| compound | space group | system | functional | remark | result |
|---|---|---|---|---|---|
| Cl_Si at the (131) twin boundary in C54 TiSi₂ | - | one solute atom per 0.73 nm², with a the shortest axis and c the longest | PBEsol | not checked against measurements | min E_seg vs. substitutional solute in bulk TiSi₂ (E_seg < 0: segregation favored) -0.28 eV |
| GaSb | F-43m | Lomer edge dislocation, Burgers vector 1/2⟨110⟩, line along ⟨110⟩, glide plane (001), core structure: 5/7 ring, dipole array with cores 22 Å apart | r²SCAN | the same calculation in HSE06 missed its lab check; the cell has little or no gap, so it may not be converged; the crystal between the cell's cores is strongly sheared; bands overlap or are partly filled | topmost filled level over both cores, measured from the top of the bulk valence band, at a bulk gap of 0.42 eV 0.19 eV; lowest unoccupied level relative to the bulk VBM (over both cores, bulk band gap 0.42 eV) 0.19 eV |
| 5-atom Au cluster on θ-TaN(0001) terminated by one monolayer of NH in the next N positions | - | lowest form found, unreacted with the surface | r2SCAN+rVV10 | this method missed its lab check; a larger cell may hold a lower, longer shape; the program warned about an electronic state; the slab's magnetism may be an artefact; an idealized termination | per-atom dissociation energy of the supported cluster into isolated adatoms 1.04 eV; detachment energy of one atom to an isolated adatom 1.35 eV; energy per metal atom referenced to the bulk phase of the metal 1.47 eV; E_bind per atom, free-atom reference (positive = stable) 2.35 eV; energy required to break up into separate 3- and 2-atom clusters on the surface 1.32 eV |
| amorphous Al2O3 with 7.2 OH per nm² | - | reaction Mo(CO)6 → Mo(CO)5* + CO at a full inhibitor layer of CF3COOH (bound by CF3COOH + OH* → C2O2F3* + H2O; 3.6 per nm²), less one molecule per cell,, 1.11 nm² cell | rev-vdW-DF2//r2SCAN+rVV10 | not checked against measurements; one patch of a glass that a learned potential made; the slab has a lower form | transition-state energy referenced to the reactants at infinite separation 0.85 eV; activation barrier from the adsorbed state 1.63 eV; reaction energy to the adsorbed products, relative to the separated reactants 0.59 eV; ΔE_r for non-interacting reactants going to non-interacting products 0.70 eV |
| a single Mo adatom on bare Si(100), with buckled dimers (p(2×2)) | - | - | HSE06+D3(BJ)//r2SCAN+rVV10 | the same calculation in r2SCAN+rVV10 missed its lab check on metal adatoms; it lies within the top layers, so is no ordinary adatom; D3's coefficients switch near this geometry | E_ad, free-atom reference (negative for exothermic adsorption) -3.908 eV |
| elementary step Al(CH₃)₃Cl* + * → Al(CH₃)₃* + Cl* on θ-CuAl₂(001) with Al termination | - | - | r2SCAN+rVV10//rev-vdW-DF2 | this method puts whole depositions too far uphill | reaction energy at infinite separation of the adsorbed species -0.18 eV |
| 0.5 ML O(3-fold hollow)/Mo(110)-(2×1) | - | C atom (bonded to H, 2 C and Hf; one of 10 alike) of intact adsorbed HfCp2Me2, coverage 0.89 per nm² | RPBE ΔSCF on r2SCAN+rVV10 geometries | its lab check passed, but had no case like this; at best metastable, as a reacted form is lower; the hole is probably overscreened in this small cell; a charge-transfer final state, so the main line may lie higher | Fermi-referenced C 1s XPS binding energy calibrated to a single measured peak 285.34 eV |
| amorphous InGaZnO4 with 6.9 OH per nm² | - | tricarbonyl(trimethylenemethane)ruthenium adsorbed on a full inhibitor layer of (dimethylamino)trimethylsilane (bound by SiMe3(NMe2) + H* → SiC3H9* + C2H7N; 3.4 per nm²), less one molecule per cell,, 1.16 nm² cell, gas at 10 Pa | transition-state theory on r2SCAN+rVV10 | not checked against measurements; one patch of a glass that a learned potential made; the slab has a lower form; with estimated vibrations | log₁₀ of the equilibrium fractional surface coverage of the undissociated molecule at 250 °C, reactions excluded -8.6 |
| amorphous In-Ga-Zn oxide (In:Ga:Zn = 1:1:4) | - | O atom (of a hydroxyl; neighbours Zn at 1.96 Å (which has 4 O), Zn at 2.01 Å (4 O), In at 2.36 Å (5 O); H at 0.980 Å; 0.98 Å from the defect) at interstitial H (charge +1; as a hydroxyl; nearest metals Zn at 2.3 Å, Zn at 2.4 Å, Zn at 2.5 Å, Zn at 2.6 Å and In at 2.7 Å) | r2SCAN with half a core hole | such values missed their lab check; a learned potential made the glass | chemical shift of the O K absorption edge onset vs. the same atom with the defect absent 2.61 eV; O K-edge XANES centroid shift (same atom, with defect minus without) 1.29 eV |
| Ge–Si bond oxidation in Ge(SiH₃)₂F-SiH₃ (SiGe model cluster) by aqueous HO₂⁻ | - | 3 further explicit waters, etchant at 1 mol/L, multistep oxidation | PBE0-D3(BJ)/SMD//B3LYP-D4 | this method missed its lab check; the change with temperature is unreliable; ωB97M-V's barriers for Ge and SiGe are far above those from measured etch rates | lg(k/s⁻¹) per bond from Eyring theory at 80 °C and c(etchant) = 1 mol/L 7.4 |
| cluster of 4 Mo atoms on α-cristobalite SiO₂(101) with 4.9 surface Cl per nm² | - | lowest form found, unreacted with the surface | PBEsol | the same calculation in r2SCAN+rVV10 missed its lab check; a much lower form may have been missed; rests on an intact structure that is metastable against reacting with the surface; a cluster changed between flat and heaped in this method; the flat form may be barely stable, or a saddle | per-atom dissociation energy of the supported cluster into isolated adatoms 3.48 eV; detachment energy of one atom to an isolated adatom 6.02 eV; energy per metal atom referenced to the bulk phase of the metal 3.54 eV; E_bind per atom, free-atom reference (positive = stable) 3.58 eV; energy required to break up into separate 2- and 2-atom clusters on the surface 4.64 eV |
| amorphous HfO2 with 6.7 OH per nm² | - | surface Hf atom (bonded to 7 O; 2.6 Å below the adsorbate-free surface's top heavy atom) beside intact adsorbed HfCp(NMe2)3, coverage 0.84 per nm² | r2SCAN ΔSCF on r2SCAN+rVV10 geometries | its lab check passed, but had no case like this; one small patch, and a learned potential made the glass; its calibration, in a metal, may not carry over; at best metastable, as a reacted form is lower; a bond of the surface opens; less sure for a transition metal in a compound | Hf 4f7/2 binding energy (referenced to the vacuum level of the adsorbate-free surface, calibrated to one measured line) 21.07 eV |
| gaseous CH3NCCHC(O)CH3 | - | - | ωB97M-V//ωB97X-D3(BJ) | not checked against measurements | adiabatic ionization energy (AIE) 8.07 eV |
| CH₃CHCH₃* → CH₃CCH₃* + H* on the Al-terminated Al₃Ti(110) surface | - | - | rev-vdW-DF2 | this method missed its lab check | activation energy from the adsorbed reactant 1.40 eV |
| GaMe3 adsorbed on Ge(100)-(2×1), with one OH and one H on each dimer, and every OH on the same side of the row | - | coverage 0.78 per nm², reacted: split into GaC2H7O (with OH from the surface, on O) and CH3 (on Ge), 1 Ga-C bond opened | r2SCAN+rVV10 | not checked against measurements; other products may be lower | adsorption energy of the reacted state relative to the gas-phase molecule (negative if exothermic) -1.69 eV |
| LiTaO3 | R3c | LiNbO3-type structure, in tension along [10-1-1], other stresses relaxed | r²SCAN | - | small-strain Young's modulus 254 GPa |
| monoclinic HfO₂(001) slab supported on non-crystalline SiO₂ | - | Si atom (bonded to 3 O at 1.67 to 1.70 Å and 1 Hf at 2.79 Å; 1.7 Å from the defect's centre; 0.6 Å into the amorphous SiO2 from the interface) at an O vacancy (charge 0; 0.5 Å into the monoclinic HfO2 from the interface) in a stack | PBEsol ΔSCF on HSE06 geometries | atoms' shifts narrowly missed their lab check; one small model of the interface; the frozen core made Si's shifts 12% too large in test molecules | Si 2p binding energy shift relative to the average inside the defect-free amorphous SiO₂ -1.88 eV; Si 2p initial-state shift with respect to the average binding energy in the interior of the amorphous SiO₂ without the defect -0.81 eV; Si 2p binding energy shift arising from final-state effects, relative to the average line inside the amorphous SiO₂ in the absence of the defect -1.07 eV |
| second transition state for Si-N bond cleavage in the silicon nitride cluster model SiH(OH)₂-NHSiH₃ by H₃PO₄ in water | - | 3 further explicit waters, etchant at 1 mol/L, associative path; at this point: Si-N breaks | ωB97M-V/SMD//B3LYP-D4 | - | Wiberg bond index (WBI) for the Si-N bond to the departing group 0.18; charge of the central Si in Knizia's intrinsic atomic orbital scheme 1.64 e; IAO charge q(N) of the leaving atom -0.99 e |
| loss of one H atom from adsorbed CH₃N to the Ni/Si-terminated NiSi(111) surface, leaving CH₂N* and H* | - | - | rev-vdW-DF2 | - | TS C···H distance (bond cleavage) 1.65 angstrom; imaginary frequency of the transition state (magnitude, rigid slab) 634 cm⁻¹; total net Bader charge of the adsorbed species in the TS geometry -1.53 e; ZPE difference between transition state and initial state -0.15 eV |
| gas-phase reaction Ge(NMe2)4 + HF → GeF(NMe2)3 + HNMe2 | - | - | PBE0-D3(BJ) | not checked against measurements; the reactants first form a complex; the barrier from the reactants' complex may be much higher | one-step activation enthalpy at 298 K relative to the separated reactants -2.8 kJ/mol; entropy change from separated reactants to the transition state of one step (298 K, 1 bar) -143 J/(mol K) |
| third transition state in the aqueous cleavage of the Si-N bond of Si(OH)2-NH in the ring Si(OH)2NH(SiH2NH)2 (a cluster model of silicon nitride) by H3PO4 | - | 3 further explicit waters, etchant at 1 mol/L, associative path; at this point: Si-N breaks | ωB97M-V/SMD//B3LYP-D4 | - | Wiberg bond index (WBI) for the Si-N bond to the departing group 0.12; charge of the central Si in Knizia's intrinsic atomic orbital scheme 1.89 e; IAO charge q(N) of the leaving atom -1.00 e |
| amorphous In-Ga-Zn-O (In:Ga:Zn = 2:1:2) | - | Ga atom (bonded to 4 O; 3.35 Å from the defect) at interstitial H (charge -1; as H on metal; nearest metals Zn at 1.6 Å, Zn at 1.7 Å, Ga at 2.8 Å, Zn at 3.3 Å and Ga at 3.3 Å) | r²SCAN | not checked against measurements; a learned potential made the glass; usually not the lowest form at this charge; without the cell's charged background, about 0.2 eV higher per unit of positive charge; with the core hole its sign may differ | Ga 1s XPS binding energy shift (initial-state approximation) referenced to the mean of all Ga sites in the defect-free film -0.07 eV; Ga 1s BE shift (initial state only, same atom, defective minus pristine) 0.02 eV |
| isolated slab with 6 metal-atom layers built from bulk ferroelectric Pca21 Hf₀.₅Zr₀.₅O₂ in the (001) orientation | - | polar axis c, Hf and Zr in alternate planes, with 2 HCl taken up on each face per 26 Å² cell, faces named by its polarization as cut | PBEsol on r2SCAN+rVV10 geometries | not checked against measurements; the film left that phase as it relaxed, and what it became depends on the search; rough, as the bare film leaves this phase | reaction energy per HCl taken up by the bare film (negative if exothermic) -1.446 eV |
| gas-phase reaction Mo(iPrCp)2H2 → Mo(iPrCp)2H + H | - | - | a collision-limit estimate on ωB97M(2)//PBE0-D3(BJ) | not checked against measurements | log10 k_∞ (s⁻¹), upper bound, 200 °C -15.1; log10 k_∞ (s⁻¹), upper bound, 300 °C -9.5; log10 k_∞ (s⁻¹), upper bound, 400 °C -5.6 |